Compound & Symmetry & System & Theory & Remark & Result \\
\hline
hydroxylated bixbyite In2O3(111) with 3.4 OH per nm² in bridging sites & - & etch step *In + *OH + HF(g) → *In-F + H2O(g) (HF turning OH into H2O), A_cell = 1.78 nm² & RPBE//r2SCAN+rVV10 & not checked against measurements; includes a rearrangement after desorption & desorption energy E_des of the volatile product 0.28 eV \\
(01-12) face of α-AlF3 after addition of one AlF3 formula unit & - & ligand transfer F* + Zn(CH3)2 → CH3* + ZnF(CH3), which hands CH3 to the added Al atom (originally bonded to 5 F), 1.92 nm² slab cell & transition-state theory on RPBE//r2SCAN+rVV10 & r2SCAN+rVV10 missed its lab check on barriers & log10 r (r in s⁻¹ per free site) from the gas phase at 1 Torr, 150 °C -10.0; log10 r (r in s⁻¹ per free site) from the gas phase at 1 Torr, 250 °C -7.8; log10 r (r in s⁻¹ per free site) from the gas phase at 1 Torr, 350 °C -6.2 \\
α-Ga2O3 (R-3c) doped with Sn on 1.56% of the Ga sites (6.5×10²⁰ cm⁻³) & - & non-SOC calculation, ordered array of neutral impurities, host at its undoped r2SCAN lattice constants & LAK on r2SCAN geometries & not checked against measurements & doped-to-undoped band velocity ratio at the Fermi surface, corrected for supercell band folding 0.99; spectral weight of the unfolded band at the Fermi surface 97 %; proportion of the band's wavefunction weight on Sn sites at E = E_F 3.2 %; projected weight of the undoped band on the atom to be replaced, at the Fermi surface 0.9 % \\
MgO(100) with each replaced O exchanged for 2 F, 5.7 per nm², starting from the bare surface & - & recoil ejection of MgF from the surface, MgF (bridging ligands included) kicked normal to and out of the surface, 1 Mg-O, 3 Mg-F and 2 F-Mg bonds to the surface, Mg lying 0.16 Å below the top atom, 1.41 nm² lateral cell, 0 K & r2SCAN molecular dynamics & not checked against measurements & estimated final outward KE of escaped MgF following a recoil of 16.85 eV 0.38 eV; estimated final outward KE of escaped MgF following a recoil of 18.02 eV 2.36 eV \\
alpha-quartz SiO2 & P3221 & Sn on Si's site next to interstitial F, in its lowest form at each charge & DD-r2SCAN & not checked against measurements & lowest principal elastic dipole moment at charge -1 and E_F = E_v (positive sign: defect expands the lattice) 3.0 eV; middle of the three eigenvalues of the elastic dipole P, charge state q = -1, Fermi level pinned at the VBM, P > 0 for expansion 7.2 eV; largest elastic dipole eigenvalue at charge -1, Fermi energy at the valence-band maximum (positive if the lattice expands) 14.4 eV \\
a-As2Se3 & - & one H2 molecule, site of lowest insertion energy in one supercell, nearest atom of the unperturbed glass 3 Å from its center, tightest contact H–Se 3.00 Å & r2SCAN+rVV10 & not checked against measurements; a learned potential made the glass & incorporation energy relative to the isolated gas species (negative if bound) -0.07 eV; change in zero-point energy on dissolution 0.07 eV \\
Dy2O3 & Ia-3 & Pt on Dy's site, on the 24d site with 6 O neighbours at a mean 2.28 Å, with the pure elements as reservoirs & HSE06 hybrid DFT & a hybrid suits this metal reservoir poorly; the guest's 4f shell is frozen; not checked against measurements & defect formation energy E^f for a mid-gap Fermi level 9.35 eV; most stable charge state with the Fermi level at midgap -1 e; ΔE_f(q = +3) with the Fermi energy at the VBM 5.75 eV; ΔE_f(q = +2) with the Fermi energy at the VBM 5.82 eV; ΔE_f(q = +1) with the Fermi energy at the VBM 6.80 eV; ΔE_f(q = -1) with the Fermi energy at the VBM 12.08 eV \\
hydroxylated α-Al2O3(0001) (15.3 bridging OH/nm²) & - & C atom (bonded to 3 C; 3.8 Å above the adsorbate-free surface's top heavy atom) of intact adsorbed Mg(EtCp)2, θ = 0.73 nm⁻² & r2SCAN on r2SCAN+rVV10 geometries & partly dissociated, with a bond stretched by over 18% & ground-state QTAIM charge of C -0.10 e; Bader atomic charge q(C) in the core-hole final state, hole charge counted -1.23 e; number of electrons gained by the adsorbate on core-hole formation from Bader analysis, which overestimates the charge transfer 0.09 \\
m-HfO2 & - & Ti–H complex (Ti_Hf–H_i), net magnetization 0 μB (q = -1), 1 μB (q = -2), metastable geometry for q = -1 & DD-r2SCAN & one charge is never the lowest (negative U); the pair isn't bound at some charges; such barriers missed their lab check, and real ones can be far lower & ΔE_b for electron capture, q = -1 (classical, from potential energy curves along the configuration coordinate) 0.33 eV; Marcus activation energy for electron capture by the defect in charge state -1 0.36 eV \\
zinc-blende GaAs & F-43m & Ta on Ga's site, in its lowest form at each charge & r2SCAN meta-GGA & - & principal value of the isotropic elastic dipole tensor, P, for q = 0 (positive = expansive) 3.6 eV \\
AlSb (space group F-43m) doped with 2.7×10²⁰ cm⁻³ Sn occupying 1.56% of the Al sublattice & - & periodic impurity array (q = 0), undoped r2SCAN+rVV10 latt. params., w/o SOC & TASK on r2SCAN geometries & not checked against measurements & doping-induced energy shift of the lowest sublevel of the split minority-spin conduction band minimum -0.267 eV; spectral weight (SW) of the lowest-energy minority-spin level arising from CBM splitting 11 %; dopant-induced shift ΔE of the second-lowest sublevel of the minority-spin conduction-band edge 0.014 eV; spectral weight of the 2nd-lowest sublevel of the split CB edge for minority spin 87 % \\
amorphous oxide of Ga and Zn in the atomic ratio 1:1 & - & Zn atom (bonded to 4 O; 3.22 Å from the defect) at an O vacancy (charge 0; the missing O was bonded to 3 Ga; nearest metals Ga at 1.5 Å, Ga at 1.9 Å, Ga at 2.1 Å, Zn at 3.2 Å and Zn at 3.6 Å) & r2SCAN meta-GGA & not checked against measurements; a learned potential made the glass; includes a lasting rearrangement of the glass; with the core hole its sign may differ & Zn 1s BE shift (initial state only) vs. mean Zn BE of the defect-free film -0.06 eV; initial-state Zn 1s core-level binding energy shift relative to the same atom in the defect-free structure -0.07 eV \\
GaAl7N8 & Cm & Se on N's site, an ordered alloy, on the 4b site with 3 Al + 1 Ga neighbours at a mean 1.90 Å & HSE06 hybrid DFT & a lower state may be missing; the host's gap may be too narrow; this method missed its lab check & (0/+) thermodynamic transition level above the valence band edge 4.92 eV; donor ionization energy (0/+) 0.31 eV \\
interstitial oxygen near the interface between amorphous HfO2 and the underlying amorphous InGaZn4O7 & - & site in a-InGaZn4O7 at 4.0 Å from interface no. 2, bound to 1 O in the +2 state and to 4 Zn in the -2 state & HSE06 hybrid DFT & one site in one model; shallow levels aren't counted & equilibrium trap charge state with E_F at E_v of a-InGaZn4O7 2 e; thermodynamically stable charge state for E_F at the a-InGaZn4O7 CBM -2 e \\
low-density amorphous structure of InGaZnO4 at 5.24 grams per cubic centimetre & - & O atom (neighbours Ga at 1.91 Å (which has 4 O), In at 2.18 Å (5 O), In at 2.22 Å (6 O), In at 2.23 Å (6 O)), non-defective cell, melt-quench realization 8, spectrum broadened by 1 eV, photon energies calibrated using the experimental ZnO peak & LAK with a full core hole on r2SCAN geometries & not checked against measurements; a learned potential made the glass & oxygen K-edge photoabsorption cross section at peak 1 of 2 1.04 Mb; O K-edge XAS intensity at the top of peak 2 of 2 (as a cross section) 0.87 Mb \\
surface step MoOCl3* + Al* → MoOCl2* + AlCl* on an Mo(110) slab carrying 14.3 preadsorbed Al atoms per nm² & - & slab cell with a surface area of 1.12 nm² & harmonic transition-state theory on RPBE//rev-vdW-DF2 & it may split as it lands; may be too fast, as any rise to the separated fragments isn't counted & 200 °C forward rate constant per site at unit coverages, log10(k/s⁻¹) 4.8; 300 °C forward rate constant per site at unit coverages, log10(k/s⁻¹) 6.3; 400 °C forward rate constant per site at unit coverages, log10(k/s⁻¹) 7.4 \\
MoS2 & - & molybdenum recoil atom, 2H, PKA with 6 S neighbours, 150 atoms, T = 0 K, r2SCAN+rVV10 lattice, direction [0.69 0.31 -1 -0.51], 31° from the closest bond vector, passing 1.2 Å from the S atom 2.1 Å ahead & r2SCAN molecular dynamics & not checked against measurements; from the kinematics of one head-on collision with a free atom & lowest Xe ion impact energy that can deliver the threshold recoil for any residual damage 22.1 eV; minimum incident electron energy to transfer the threshold displacement energy (any surviving defect) 596 keV \\
clean (111) surface of iridium & - & C atom (in C7H9; bonded to 3 C, and to Ir of the surface) of the adsorbed product of the step Ru(EtCp)2 → Ru(EtCp)* + EtCp*, θ = 0.98 nm⁻² & r2SCAN+rVV10 & the product may have lower forms & shortest C-C bond distance 1.44 Å; upper end of the C–C bond-length range 1.51 Å; distance from adsorbate C to the bonded surface Ir atom 2.20 Å; z coordinate relative to the highest non-hydrogen atom of the slab without adsorbate 2.3 Å \\
diamond (C) & - & Be–H complex (Be_C–H_i), charge 0, spin 1/2, about Cs symmetry, nucleus: Be with 1 H at 1.25 Å and 4 C at 1.58 to 1.87 Å, part of the defect, 1.8 Å from the atom with the most spin & HSE06 hybrid DFT & probably depends on the cell's size & isotropic ⁹Be HFCC a_iso 1.07 MHz; axial hyperfine constant (A∥ − a_iso)/2 of the ⁹Be nucleus -2.88 MHz; quadrupole interaction constant eQV_zz/h for ⁹Be -2.54 MHz; electric field gradient asymmetry parameter 0.38; integrated spin magnetization in the atom's Voronoi volume 0.075 electrons; N_s↑ − N_s↓ in the atom's PAW sphere 0.001 electrons \\
rearranged form of bare monoclinic ZrO2(001), after replacing 0.9 O per nm² by S & - & reaction O(surface) + 1/2 S2(g) → S(surface) + 1/2 O2(g), 1.07 nm² slab cell & HSE06//r2SCAN+rVV10 & not checked against measurements & mean reaction energy between zero coverage and this coverage 1.42 eV \\
hexagonal La2O3 & P-3m1 & F on O's site next to Zr on La's site, charge 0, on the O site with 6 La at 2.73 Å, atom: Zr with 5 O at 2.06 to 2.25 Å, part of the defect & r2SCAN meta-GGA & - & Zr Bader charge q (ground state) 2.00 e \\
gaseous Re(SiCl3)Cl4 & - & - & ωB97X-D3(BJ) & - & dipole moment 2.07 D \\
Ge-I & - & F interstitial defect, at the measured lattice, charge -1, Td symmetry, atom: the defect's F, with 10 Ge as neighbours & r2SCAN meta-GGA & the cell may be too small; may depend on the cell's size and k-points & largest principal self-force constant with all other atoms frozen 2.69 eV/Å²; middle eigenvalue of the on-site force-constant matrix with all other atoms held fixed 2.69 eV/Å²; lowest eigenvalue of the single-atom Hessian (all other atoms frozen) 2.68 eV/Å² \\
AbbA AcB-stacked antiparallel bilayer of CdI2-type ZnCl2 on GaS & - & site letters run upward, cations lowercase and anions uppercase, layers constrained to equal in-plane lattice constants & r2SCAN+rVV10 & not checked against measurements & total energy minus that of the AbbA BaC structure 54.36 meV per unit cell; d_int (distance between the layers' facing atomic planes) 3.737 Å; electrostatic potential difference (vacuum above minus vacuum below) 26.6 mV \\